First-principles data

HSE06 gives the in-layer In interstitial in free-standing InSe monolayer a thermodynamically stable charge state with the Fermi level at mid-gap of 1 e, an upper end of the range of stable charges of 1 e and a smallest stable q (signed) of -1 e.
HSE06 predicts that a vacancy of S beside a vacancy of S in the same plane in free-standing monolayer 1T-PtS2 has a thermodynamically stable charge state with the Fermi level at mid-gap of 0.00 e, an upper end of the range of stable charges of 1 e and a smallest stable q (signed) of -1 e.
rev-vdW-DF2 gives substitutional S on the Se site in freestanding 1T-PtSe₂ monolayer a thermodynamically stable charge state with the Fermi level at mid-gap of 0.00 e.
dielectric-dependent range-separated hybrid r²SCAN gives Mo-substitutional Au in freestanding ML 2H-MoS₂ a thermodynamically stable charge state with the Fermi level at mid-gap of 0.00 e, an upper end of the range of stable charges of 1 e and a smallest stable q (signed) of -1 e.